Relaxed structures from a DFT study of interstitial N at the Si core of the Lomer edge dislocation in SiC (F-43m)

They can include metastable forms and reference structures, such as a clean host or a free molecule. Learned potentials proposed many of the starting structures, and made any amorphous part.

The defect in the dipole's cell (C280NSi280, charge +2, net moment 1 μB), relaxed in r2SCAN:
561
Lattice="15.3561 -15.482 -1.5404 15.3562 15.482 1.5401 0 0 12.3218" pbc="T T T"
Si 15.28 -13.824 -0.001
C 13.896 -12.651 0
C 16.92 -12.721 -0.003
Si 15.737 -9.394 -0.001
Si 18.81 -9.433 -0.003
Si 12.731 -9.317 0
Si 9.726 -9.206 0
C 14.271 -8.262 0
C 17.306 -8.301 -0.001
C 20.42 -8.343 0.001
C 8.186 -8.19 0
C 11.267 -8.203 0
Si 6.65 -5.16 -0.001
Si 9.726 -5.162 0
Si 12.741 -5.077 0
Si 15.742 -4.997 -0.001
Si 18.826 -4.948 -0.001
Si 21.968 -4.873 0
Si 25.119 -4.875 0.001
C 8.188 -4.17 0
C 5.18 -4.051 -0.001
C 11.201 -4.059 0.001
C 14.177 -3.918 -0.001
C 17.225 -3.866 0
C 20.345 -3.792 0
C 26.744 -3.793 0.001
C 23.545 -3.693 0.001
Si 9.373 -1.054 -0.002
Si 7.026 -1.033 -0.003
Si 4.128 -0.705 -0.017
Si 12.278 -0.735 -0.017
Si 1.097 -0.593 -0.003
Si 15.291 -0.602 0
Si 18.376 -0.522 0.001
Si 28.718 -0.519 -0.001
Si 21.559 -0.365 0
Si 25.532 -0.364 0
C 7.786 2.288 1.299
C 15.05 -14.909 1.54
Si 14.06 -11.563 1.54
Si 17.096 -11.631 1.539
C 15.652 -10.484 1.54
C 18.742 -10.55 1.539
C 12.671 -10.37 1.54
Si 8.187 -7.182 1.54
Si 11.271 -7.186 1.541
Si 14.286 -7.196 1.541
Si 17.323 -7.191 1.54
Si 20.429 -7.189 1.54
Si 23.541 -7.19 1.543
C 6.641 -6.171 1.539
C 9.733 -6.172 1.54
C 12.778 -6.118 1.541
C 15.791 -6.085 1.541
C 18.868 -6.074 1.541
C 21.988 -6.033 1.542
Si 8.191 -3.174 1.54
Si 5.25 -3.014 1.538
Si 11.142 -3.026 1.542
Si 14.072 -2.845 1.542
Si 17.117 -2.768 1.541
Si 20.267 -2.667 1.541
Si 26.825 -2.667 1.541
Si 23.546 -2.534 1.541
C 6.78 -2.031 1.538
C 9.613 -2.047 1.542
C 3.918 -1.765 1.535
C 12.482 -1.785 1.544
C 15.49 -1.685 1.542
C 18.576 -1.618 1.541
C 28.52 -1.615 1.54
C 21.78 -1.482 1.541
C 25.312 -1.482 1.541
Si 5.962 1.388 1.507
Si 2.965 1.591 1.536
Si 13.419 1.565 1.545
Si 16.454 1.652 1.542
Si 19.454 1.756 1.541
Si 27.634 1.757 1.54
Si 22.257 2.086 1.541
Si 24.83 2.087 1.54
C 11.674 2.634 1.548
C 4.657 2.672 1.532
C 14.803 2.754 1.543
C 17.833 2.83 1.541
C 20.707 3.051 1.54
C 26.38 3.051 1.54
C 23.543 3.324 1.54
Si 6.604 5.991 1.529
Si 9.743 5.971 1.54
Si 12.906 6.038 1.542
Si 15.988 6.085 1.541
Si 18.996 6.164 1.54
Si 22.002 6.276 1.54
C 8.181 7.119 1.542
C 11.293 7.123 1.545
C 14.415 7.174 1.542
C 17.456 7.219 1.54
C 20.461 7.279 1.54
Si 18.995 10.411 1.539
Si 12.906 10.532 1.541
Si 15.993 10.488 1.539
C 14.51 11.617 1.54
C 17.561 11.572 1.537
Si 10.478 1.237 1.553
N 8.734 1.528 1.582
Si 15.297 -13.823 3.08
C 13.908 -12.651 3.08
C 16.954 -12.724 3.078
Si 15.739 -9.395 3.081
Si 18.813 -9.436 3.083
Si 12.733 -9.318 3.081
Si 9.727 -9.206 3.081
C 14.273 -8.262 3.081
C 17.309 -8.302 3.081
C 20.422 -8.344 3.081
C 8.187 -8.191 3.08
C 11.268 -8.204 3.081
Si 6.65 -5.16 3.079
Si 9.727 -5.162 3.081
Si 12.742 -5.077 3.082
Si 15.743 -4.997 3.082
Si 18.827 -4.948 3.082
Si 21.969 -4.873 3.083
Si 25.12 -4.874 3.084
C 8.189 -4.17 3.079
C 5.181 -4.051 3.077
C 11.202 -4.06 3.082
C 14.179 -3.918 3.085
C 17.226 -3.867 3.082
C 20.346 -3.792 3.082
C 26.745 -3.793 3.082
C 23.546 -3.693 3.082
Si 7.037 -1.024 3.072
Si 9.383 -1.049 3.085
Si 4.136 -0.698 3.08
Si 12.288 -0.737 3.109
Si 1.099 -0.593 3.08
Si 15.295 -0.602 3.084
Si 18.378 -0.522 3.082
Si 28.718 -0.519 3.081
Si 21.56 -0.364 3.081
Si 25.533 -0.364 3.081
C 10.63 0.285 3.125
C 5.863 0.374 3.072
C 2.773 0.51 3.078
C 13.633 0.489 3.087
C 16.694 0.567 3.083
C 19.776 0.67 3.081
C 27.317 0.671 3.081
C 22.729 1.069 3.081
C 24.362 1.07 3.081
Si 11.505 3.738 3.091
Si 4.85 3.757 3.084
Si 14.629 3.845 3.084
Si 17.669 3.917 3.082
Si 20.613 4.101 3.081
Si 26.473 4.102 3.08
Si 23.543 4.289 3.081
C 6.572 4.806 3.074
C 9.778 4.79 3.087
C 12.974 4.918 3.083
C 16.074 4.994 3.082
C 19.058 5.111 3.081
C 22.014 5.273 3.08
C 25.071 5.273 3.08
Si 11.295 8.285 3.082
Si 14.406 8.287 3.082
Si 17.445 8.287 3.08
Si 20.46 8.297 3.08
C 9.742 9.446 3.083
C 12.861 9.403 3.082
C 15.941 9.397 3.08
C 18.954 9.368 3.079
Si 17.675 12.649 3.078
Si 14.623 12.717 3.08
C 16.255 13.806 3.079
Si 8.166 3.825 3.343
C 15.059 -14.908 4.62
Si 14.066 -11.564 4.621
Si 17.11 -11.631 4.62
C 18.752 -10.556 4.619
C 15.658 -10.488 4.62
C 12.674 -10.372 4.621
Si 8.187 -7.182 4.62
Si 11.271 -7.186 4.621
Si 14.287 -7.197 4.622
Si 17.324 -7.192 4.622
Si 20.431 -7.191 4.627
Si 23.543 -7.191 4.632
C 6.641 -6.171 4.619
C 9.733 -6.172 4.621
C 12.778 -6.118 4.622
C 15.791 -6.086 4.623
C 18.868 -6.074 4.621
C 21.989 -6.033 4.623
Si 8.19 -3.172 4.619
Si 5.252 -3.011 4.616
Si 11.138 -3.027 4.625
Si 14.07 -2.846 4.631
Si 17.114 -2.766 4.623
Si 20.266 -2.666 4.622
Si 26.826 -2.667 4.622
Si 23.546 -2.534 4.622
C 9.613 -2.052 4.625
C 6.777 -2.031 4.612
C 3.921 -1.762 4.62
C 12.482 -1.792 4.641
C 15.486 -1.684 4.625
C 18.573 -1.617 4.622
C 28.521 -1.615 4.621
C 21.779 -1.482 4.622
C 25.313 -1.481 4.622
Si 6.188 1.444 4.609
Si 10.245 1.396 4.618
Si 3.017 1.592 4.62
Si 13.374 1.578 4.624
Si 16.441 1.654 4.622
Si 19.45 1.756 4.621
Si 27.641 1.758 4.621
Si 22.257 2.086 4.621
Si 24.832 2.087 4.621
C 8.156 2.429 4.587
C 4.755 2.662 4.618
C 11.63 2.65 4.627
C 14.782 2.754 4.623
C 17.826 2.829 4.622
C 20.705 3.05 4.621
C 26.384 3.05 4.621
C 23.544 3.324 4.621
Si 12.912 6.038 4.626
Si 15.99 6.085 4.623
Si 18.997 6.164 4.621
Si 22.003 6.276 4.621
C 8.185 7.119 4.627
C 11.304 7.131 4.625
C 14.418 7.175 4.622
C 17.457 7.22 4.621
C 20.462 7.278 4.62
Si 18.996 10.411 4.619
Si 12.907 10.532 4.623
Si 15.994 10.489 4.621
C 14.511 11.618 4.621
C 17.562 11.573 4.62
Si 6.604 5.992 4.655
Si 9.763 5.983 4.657
C 5.896 0.386 6.149
Si 15.302 -13.822 6.16
C 13.91 -12.652 6.16
C 16.961 -12.724 6.159
Si 15.741 -9.396 6.16
Si 18.819 -9.437 6.16
Si 12.733 -9.318 6.161
Si 9.727 -9.206 6.161
C 14.274 -8.264 6.161
C 17.311 -8.304 6.16
C 20.427 -8.347 6.161
C 8.186 -8.191 6.16
C 11.268 -8.205 6.161
Si 6.649 -5.159 6.159
Si 9.725 -5.162 6.161
Si 12.739 -5.077 6.163
Si 15.741 -4.997 6.164
Si 18.825 -4.946 6.162
Si 21.969 -4.873 6.163
Si 25.121 -4.874 6.165
C 8.187 -4.17 6.159
C 5.18 -4.051 6.157
C 11.199 -4.062 6.164
C 14.176 -3.92 6.168
C 17.223 -3.865 6.162
C 20.344 -3.791 6.162
C 26.746 -3.793 6.163
C 23.545 -3.692 6.163
Si 7.041 -1.03 6.157
Si 9.345 -1.043 6.164
Si 4.165 -0.68 6.157
Si 12.227 -0.699 6.168
Si 1.111 -0.588 6.161
Si 15.272 -0.595 6.163
Si 18.369 -0.52 6.162
Si 28.723 -0.518 6.161
Si 21.557 -0.364 6.162
Si 25.534 -0.364 6.162
C 10.495 0.368 6.168
C 2.79 0.514 6.159
C 13.593 0.504 6.165
C 16.677 0.571 6.163
C 19.769 0.671 6.162
C 27.321 0.672 6.161
C 22.727 1.069 6.161
C 24.362 1.069 6.161
Si 8.181 3.604 6.189
Si 4.888 3.768 6.163
Si 11.484 3.76 6.171
Si 14.621 3.847 6.165
Si 17.666 3.917 6.162
Si 20.612 4.101 6.161
Si 26.475 4.101 6.161
Si 23.543 4.288 6.161
C 6.588 4.795 6.164
C 9.782 4.785 6.167
C 12.976 4.919 6.164
C 16.072 4.992 6.162
C 19.057 5.11 6.161
C 22.014 5.272 6.161
C 25.072 5.272 6.161
Si 11.298 8.285 6.17
Si 14.407 8.287 6.164
Si 17.446 8.287 6.161
Si 20.46 8.297 6.16
C 9.744 9.447 6.165
C 12.863 9.404 6.164
C 15.942 9.398 6.162
C 18.955 9.368 6.159
Si 14.625 12.719 6.162
Si 17.679 12.653 6.161
C 16.257 13.807 6.161
C 15.058 -14.908 7.7
Si 14.065 -11.564 7.701
Si 17.11 -11.63 7.699
C 18.751 -10.556 7.698
C 15.657 -10.488 7.7
C 12.673 -10.372 7.701
Si 8.186 -7.182 7.7
Si 11.269 -7.187 7.701
Si 14.286 -7.197 7.701
Si 17.323 -7.192 7.699
Si 20.428 -7.19 7.697
Si 23.542 -7.197 7.702
C 6.64 -6.171 7.699
C 9.732 -6.173 7.701
C 12.777 -6.12 7.702
C 15.79 -6.087 7.701
C 18.866 -6.073 7.699
C 21.988 -6.034 7.702
Si 8.187 -3.171 7.699
Si 5.25 -3.012 7.698
Si 11.129 -3.022 7.703
Si 14.055 -2.834 7.703
Si 17.108 -2.764 7.702
Si 20.263 -2.666 7.702
Si 26.827 -2.666 7.702
Si 23.545 -2.534 7.702
C 6.772 -2.038 7.697
C 9.609 -2.048 7.702
C 3.926 -1.757 7.696
C 12.456 -1.77 7.705
C 15.475 -1.679 7.703
C 18.568 -1.615 7.702
C 28.523 -1.614 7.701
C 21.777 -1.481 7.702
C 25.313 -1.481 7.702
Si 6.218 1.439 7.694
Si 10.159 1.431 7.705
Si 3.032 1.596 7.699
Si 13.345 1.589 7.705
Si 16.43 1.657 7.703
Si 19.446 1.757 7.702
Si 27.643 1.758 7.701
Si 22.256 2.086 7.701
Si 24.832 2.087 7.701
C 8.181 2.406 7.701
C 4.771 2.66 7.698
C 11.602 2.652 7.706
C 14.77 2.753 7.704
C 17.821 2.829 7.702
C 20.703 3.05 7.701
C 26.384 3.05 7.701
C 23.544 3.324 7.701
Si 6.613 5.963 7.707
Si 9.755 5.955 7.713
Si 12.909 6.039 7.706
Si 15.989 6.085 7.703
Si 18.997 6.164 7.701
Si 22.003 6.276 7.701
C 8.187 7.113 7.705
C 11.299 7.126 7.706
C 14.418 7.175 7.703
C 17.457 7.219 7.701
C 20.462 7.278 7.7
Si 18.997 10.413 7.699
Si 12.907 10.533 7.704
Si 15.995 10.49 7.702
C 14.512 11.618 7.702
C 17.563 11.574 7.7
Si 15.296 -13.823 9.24
C 13.906 -12.651 9.241
C 16.952 -12.724 9.239
Si 15.737 -9.394 9.239
Si 18.81 -9.432 9.234
Si 12.731 -9.318 9.241
Si 9.726 -9.206 9.241
C 14.271 -8.262 9.241
C 17.306 -8.301 9.239
C 20.417 -8.339 9.235
C 8.186 -8.191 9.241
C 11.266 -8.204 9.241
Si 6.648 -5.16 9.239
Si 9.724 -5.162 9.24
Si 12.738 -5.077 9.241
Si 15.74 -4.997 9.239
Si 18.824 -4.947 9.24
Si 21.968 -4.873 9.241
Si 25.12 -4.875 9.242
C 8.186 -4.171 9.239
C 5.179 -4.052 9.238
C 11.198 -4.062 9.241
C 14.175 -3.919 9.239
C 17.222 -3.865 9.241
C 20.344 -3.792 9.241
C 26.745 -3.793 9.243
C 23.545 -3.693 9.242
Si 7.038 -1.031 9.236
Si 9.341 -1.041 9.24
Si 4.162 -0.681 9.234
Si 12.221 -0.695 9.241
Si 1.111 -0.588 9.239
Si 15.269 -0.594 9.243
Si 18.367 -0.52 9.242
Si 28.723 -0.518 9.241
Si 21.556 -0.364 9.242
Si 25.533 -0.364 9.242
C 5.89 0.382 9.233
C 10.489 0.371 9.242
C 2.788 0.513 9.238
C 13.589 0.506 9.244
C 16.675 0.571 9.243
C 19.768 0.671 9.242
C 27.321 0.672 9.241
C 22.727 1.069 9.242
C 24.361 1.069 9.242
Si 8.174 3.596 9.235
Si 4.889 3.769 9.235
Si 11.477 3.759 9.245
Si 14.618 3.847 9.244
Si 17.664 3.917 9.242
Si 20.611 4.101 9.241
Si 26.474 4.101 9.241
Si 23.543 4.288 9.241
C 6.585 4.793 9.24
C 12.973 4.917 9.246
C 16.07 4.992 9.243
C 19.056 5.11 9.241
C 22.013 5.272 9.241
C 25.072 5.272 9.241
Si 11.295 8.281 9.245
Si 14.405 8.287 9.243
Si 17.445 8.287 9.241
Si 20.459 8.297 9.24
C 9.742 9.446 9.244
C 12.861 9.403 9.244
C 15.941 9.397 9.241
C 18.955 9.368 9.239
Si 14.627 12.72 9.242
Si 17.683 12.657 9.239
C 16.26 13.809 9.24
C 9.775 4.778 9.25
C 15.048 -14.91 10.78
Si 14.058 -11.563 10.781
Si 17.094 -11.629 10.778
C 15.649 -10.484 10.78
C 18.732 -10.547 10.776
C 12.669 -10.371 10.781
Si 8.186 -7.181 10.781
Si 11.27 -7.186 10.781
Si 14.285 -7.196 10.781
Si 17.322 -7.191 10.78
Si 20.428 -7.19 10.778
Si 23.54 -7.192 10.779
C 6.64 -6.171 10.781
C 9.732 -6.172 10.781
C 12.777 -6.118 10.782
C 15.789 -6.085 10.781
C 18.866 -6.074 10.781
C 21.987 -6.033 10.782
Si 8.188 -3.174 10.779
Si 5.248 -3.015 10.779
Si 11.135 -3.027 10.78
Si 14.066 -2.844 10.776
Si 17.112 -2.766 10.781
Si 20.265 -2.667 10.782
Si 26.825 -2.667 10.782
Si 23.545 -2.534 10.782
C 9.609 -2.052 10.778
C 6.774 -2.038 10.779
C 3.915 -1.768 10.769
C 12.475 -1.788 10.77
C 15.483 -1.683 10.781
C 18.571 -1.617 10.782
C 28.52 -1.615 10.781
C 21.778 -1.482 10.782
C 25.312 -1.481 10.782
Si 6.189 1.44 10.769
Si 10.214 1.406 10.792
Si 3.018 1.594 10.777
Si 13.363 1.581 10.785
Si 16.437 1.655 10.783
Si 19.448 1.756 10.782
Si 27.64 1.758 10.781
Si 22.256 2.086 10.782
Si 24.831 2.087 10.782
C 8.136 2.424 10.796
C 11.617 2.649 10.788
C 4.753 2.661 10.777
C 14.777 2.753 10.784
C 17.823 2.829 10.783
C 20.704 3.05 10.782
C 26.383 3.05 10.782
C 23.543 3.324 10.782
Si 6.594 5.983 10.762
Si 9.749 5.957 10.777
Si 12.906 6.036 10.785
Si 15.988 6.085 10.782
Si 18.996 6.164 10.781
Si 22.002 6.276 10.781
C 8.18 7.113 10.784
C 11.295 7.123 10.788
C 14.416 7.173 10.784
C 17.456 7.22 10.781
C 20.461 7.278 10.781
Si 18.995 10.412 10.78
Si 12.906 10.532 10.783
Si 15.994 10.489 10.78
C 14.51 11.617 10.782
C 17.561 11.572 10.777
Si 8.107 3.721 12.221
C 10.604 0.294 12.291
C 5.835 0.352 12.293
C 2.769 0.508 12.317
C 13.624 0.492 12.322
C 16.69 0.568 12.323
C 19.774 0.67 12.322
C 27.316 0.671 12.322
C 22.728 1.069 12.322
C 24.361 1.069 12.322
Si 11.486 3.742 12.326
Si 4.848 3.773 12.306
Si 14.624 3.845 12.323
Si 17.667 3.917 12.322
Si 20.612 4.101 12.322
Si 26.472 4.102 12.322
Si 23.542 4.289 12.322
C 6.543 4.828 12.312
C 9.761 4.772 12.342
C 12.969 4.915 12.328
C 16.071 4.993 12.323
C 19.057 5.111 12.322
C 22.013 5.273 12.322
C 25.07 5.273 12.322
Si 11.294 8.281 12.324
Si 14.405 8.287 12.323
Si 17.445 8.287 12.321
Si 20.459 8.297 12.321
C 9.741 9.446 12.324
C 12.86 9.402 12.324
C 15.94 9.397 12.321
C 18.954 9.368 12.321
Si 14.624 12.718 12.321
Si 17.675 12.65 12.315
C 16.255 13.806 12.319
